* elpasolite Cs2ScAgBr6: PET-MAD-S 1.6 (machine-learned potential) ΔE_f -1.87 eV/atom
* Ba2PtF6 [I4/mmm, no. 139]: DFT (PBEsol) V/N 15.9 Å³/atom
* WNb2S2Se2Te2 [P3m1, no. 156]: rVV10 ΔE_f -0.59 eV/atom
* AgTaO3 (silver tantalate) [C2/m, no. 12]: HSE06 hybrid DFT computed E_g 3.26 eV
* ZnHg2SSe2 [P3m1, no. 156]: r2SCAN meta-GGA D(E) averaged from about 0.2 eV below to about 0.2 eV above E_F 0.417 states/eV per atom
* Cd5ZnSSe5 [P3m1], -1% biaxial strain in the (0001) plane: r2SCAN meta-GGA electron band mass 0.11 m_0
* α-CV2, +2% strain applied along the [100] axis: DFT-LDA computed E_g 0.00 eV [experiment: unstrained VC0.5 (alloy, orthorhombic, Pbcn): band gap 0 eV (a metal, no gap)]
* AgAlTe2 (silver aluminum telluride) [Pna21, no. 33]: r2SCAN meta-GGA hole conductivity effective mass (directional harmonic mean) 0.372 m_0
* GdNiBi2 [P4/nmm]: r2SCAN meta-GGA V/N 24.4 Å³/atom
* MnSe2 (manganese diselenide) [P-3m1, no. 164]: HSE06 hybrid DFT D(E) averaged from about 0.2 eV below to about 0.2 eV above E_F 0.227 states/eV per atom, spin polarization near E_F 94.82 %, largest on-site spin moment 3.702 μ_B [experiment: MnSe2 (cubic, Pa-3): ordered moment 5 μB (for Mn, 4.2 K)]
* TiWMn [I4mm, no. 107], under biaxial strain of -1% in the (110) plane: mBEEF (remark: doubtful: the differences between the cells may be largely numerical noise or rounding) D(E) averaged from about 0.2 eV below to about 0.2 eV above E_F 0.429 states/eV per atom, avg. Fermi velocity v_F 5.545 10⁵ m/s
* Fe2NiSn3 [Cmmm, no. 65]: PET-OMat-S (machine-learned potential) V/N 17.7 Å³/atom
* Li2MnGeSe4 [I-42m]: HSE06 hybrid DFT ΔE_f -0.94 eV/atom
* La4ZnAg2In [R-3m, no. 166]: r2SCAN meta-GGA V/N 28.4 Å³/atom
* SrCa4MgSe6 [C2/m, no. 12]: DFT (PBEsol) strong optical absorption onset E_onset at 10 μm⁻¹ 3.017 eV, reflectance at 589 nm 22.34 %, n(589 nm) 2.793, extinction coefficient at 589 nm 0.000, n(193 nm) 2.007, extinction coefficient at 193 nm 2.066
* MoRu2Ni [P4/mmm, no. 123]: WC D(E) averaged from about 0.2 eV below to about 0.2 eV above E_F 0.714 states/eV per atom, avg. Fermi velocity v_F 4.306 10⁵ m/s
* SrAg3Al2 [P6/mmm, no. 191], +3% strain applied along the [0001] axis: AM05 (remark: doubtful) strain-induced change in total energy 5.904 meV/atom
* Ag2BiAlSe4 [C2/m, no. 12]: HSE06 hybrid DFT computed min. direct gap 1.527 eV
* MnCo7 [Fm-3m], +1% biaxial strain in the (001) plane: DFT (PBEsol) D(E) averaged from about 0.2 eV below to about 0.2 eV above E_F 1.464 states/eV per atom, spin polarization near E_F -20.40 %, largest on-site spin moment 1.950 μ_B, MAE (positive for easy axis) -0.001 meV/atom, MAE per unit volume (positive for easy-axis anisotropy) -0.018 MJ/m³, local orbital moment on the most magnetic species 0.017 μ_B
* MgBe3S3Se [Pmm2, no. 25]: DFT (PBEsol) (remark: without LO-TO splitting) top zone-centre optical mode 617 cm^-1
* Sc3CuAu [P2/m, no. 10]: r2SCAN meta-GGA crystallographic density D_x 6.320 g/cm³, mean nearest-neighbour distance 2.791 Å, lattice parameter a 5.677 Å, b 4.582 Å, unit-cell edge length c 7.988 Å, cell angle beta (conventional cell) 90.42 deg
* PuGa2 [P6/mmm, no. 191]: HSE06 hybrid DFT (remark: doubtful: it relaxed to a cell whose proportions differ from the given one's by over 8%) net spin moment 1.88 μ_B/atom
* Au3Cu7 [C2/m, no. 12]: HSE06 hybrid DFT ΔE_f -0.07 eV/atom
* HMnOF [Cmc21]: r2SCAN meta-GGA net spin moment 0.00 μ_B/atom